DFT results

SnIn₂CaTe₄ (P2/m) was studied in MGGAC, where its density of states within about 0.4 eV of the Fermi energy equals 0.398 states/eV per atom.
The (101) surface of RhCu2Al3 (P4/mmm) (11.4 Å film) was studied in rev-vdW-DF2 (remark: doubtful: it includes the strain energy of another functional's geometry), where its surface energy per unit area equals 1.68 J/m^2.
Within GGA-PBEsol, a neutral vacant Ni site (site 3 of 4) in Ni₉Fe₂Cr (P4/mmm) (pure-element reservoirs, 48-atom supercell) is found to have a ΔE_f of 1.91 eV.
A substitutional Nb impurity at the Ta site (site 4 of 4) in Cr₂Ta₄C₃ (P3m1) (1 in every 16 substituted) was studied in HSE, where its substitution energy E_sub equals 0.16 eV.
A neutral Se vacancy (site 2 of 3) in a sheet of HfSeTe (27-atom cell) was studied in HSE (remark: doubtful), where its ionization energy equals 4.54 eV.
Within HSE, a substitutional Se impurity at the P site (next to 4 Al) in Al₂GaInP₄ (P222₁) (1 in every 16 substituted) is found to have a calculated max. energy gap near E_F of 1.895 eV and a calculated HOMO-LUMO energy gap ΔE_HL of 0.000 eV.
A substitutional Cd impurity at the W site in trirutile V₂WO₆ (1 in every 4 substituted) was studied in MS-B86bl (remark: doubtful: it includes the strain energy of another functional's geometry), where its substitution energy E_sub equals 2.61 eV.
Zr₆Se₃S (Amm2) was studied in r²SCAN, where its formation energy from the elements equals -1.27 eV per atom.